First-principles data

Calculations on a Na-for-Zr substitution in HfZrO4 (hafnium zirconate) [Cmmm] with r2SCAN yield a distance from the Na atom to its nearest neighbour, O (charge -2) of 2.22 Å and a displacement of the Na atom from the lattice site (charge -2) of 0.05 Å.
With r2SCAN, we obtain for a Na-for-Ti substitution in tausonite (strontium titanium trioxide) a distance from the Na atom to its nearest neighbour, O (charge -1) of 2.04 Å, a displacement of the Na atom from the lattice site (charge -1) of 0.17 Å, a distance from the Na atom to its nearest neighbour, O (charge -2) of 2.12 Å, a displacement of the Na atom from the lattice site (charge -2) of 0.02 Å, a distance from the Na atom to its nearest neighbour, O (charge -3) of 2.12 Å and a displacement of the Na atom from the lattice site (charge -3) of 0.00 Å.
With DD-RSH-CAM, we obtain for a Na interstitial in baddeleyite-type hafnium(IV) oxide a distance from the Na atom to its nearest neighbour, O (charge +1) of 2.02 Å and a distance from the Na atom to its nearest neighbour, O (charge 0) of 2.03 Å.
With r2SCAN, we obtain for a Na-for-Ga substitution in alpha-gallium sesquioxide a distance from the Na atom to its nearest neighbour, O (charge +2) of 2.04 Å, a displacement of the Na atom from the lattice site (charge +2) of 0.23 Å, a distance from the Na atom to its nearest neighbour, O (charge -1) of 2.09 Å, a displacement of the Na atom from the lattice site (charge -1) of 0.10 Å, a distance from the Na atom to its nearest neighbour, O (charge -2) of 2.09 Å and a displacement of the Na atom from the lattice site (charge -2) of 0.07 Å.
Calculations on a Na-for-Y substitution in YAG (yttrium aluminium garnet) [Ia-3d] with r2SCAN yield a distance from the Na atom to its nearest neighbour, O (charge -1) of 2.34 Å and a displacement of the Na atom from the lattice site (charge -1) of 0.10 Å.
Calculations on a Na interstitial in ferroelectric orthorhombic zirconium(IV) oxide with DD-RSH-CAM (remark: this charge state isn't settled) yield a distance from the Na atom to its nearest neighbour, O (charge +1) of 2.00 Å and a distance from the Na atom to its nearest neighbour, O (charge -1) of 2.03 Å.
Calculations on a Na interstitial in ZnInGaO4 (IGZO) [R3m] with HSE06 yield a distance from the Na atom to its nearest neighbour, O (charge +1) of 2.16 Å.
Calculations on a Na interstitial in C-type scandium sesquioxide with r2SCAN yield a distance from the Na atom to its nearest neighbour, O (charge 0) of 2.18 Å.
Calculations on a Na interstitial in hexagonal germanium(IV) oxide with DD-RSH-CAM yield a distance from the Na atom to its nearest neighbour, O (charge +1) of 2.16 Å and a distance from the Na atom to its nearest neighbour, O (charge 0) of 2.16 Å.